Computed values

| Crystal | Case | Theory | Remark | Result |
|---|---|---|---|---|
| α-cristobalite SiO$_{2}$ (101) with silanol number α$_{OH}$ = 4.9 nm⁻² (single silanols) | C atom (in C7H9O3Ru; bonded to 3 H and C) of the adsorbed product of the step O-Ru(EtCp)* + O3 → O-Ru(EtCpO3)* (earlier: Ru(EtCp)(dmpd) binds at O-H and loses dmpd as Hdmpd; dmpd = 2,4-dimethylpentadienyl), adsorbed at a surface density of 0.61 × 10¹⁴ per cm² | r2SCAN+rVV10 | the product may have lower forms | C-H bond distance 1.09 Å; r(C-C) 1.52 Å; vertical position with respect to the top non-H surface atom prior to adsorption 1.5 Å |
| clean Ge(100)-p(2×2) surface with asymmetric dimers | C atom (bonded to 3 H and C; one of 4 alike) of intact adsorbed SiH3(NiPr2), adsorbed at a surface density of 0.78 × 10¹⁴ per cm² | r2SCAN+rVV10 | - | C-H bond distance 1.09 Å; r(C-C) 1.53 Å; vertical position with respect to the top non-H surface atom prior to adsorption 4.8 Å |
| hydroxylated wurtzite ZnO(0001) (5.6 bridging OH/nm²) | C atom (bonded to 3 H and C) of intact adsorbed EtSH, adsorbed at a surface density of 0.92 × 10¹⁴ per cm² | r2SCAN+rVV10 | the slab has an unscreened polarization field; at best metastable, as a reacted form is lower; a bond of the surface opens | C-H bond distance 1.09 Å; r(C-C) 1.51 Å; vertical position with respect to the top non-H surface atom prior to adsorption 1.9 Å |
| hydroxylated monoclinic HfO2(001), with 7.6 bridging OH per nm² | C atom (bonded to H, 2 C and Hf, and to Hf of the surface) of intact adsorbed HfCp(NMe2)3, coverage 0.95 per nm² | r2SCAN+rVV10 | partly dissociated, with a bond stretched by over 18%; at best metastable, as a reacted form is lower | C-H bond distance 1.08 Å; lower end of the C–C bond-length range 1.41 Å; max. C-C bond distance 1.44 Å; C-Hf bond distance 2.73 Å; bond length between adsorbate C and surface Hf 2.78 Å; vertical position with respect to the top non-H surface atom prior to adsorption 1.4 Å |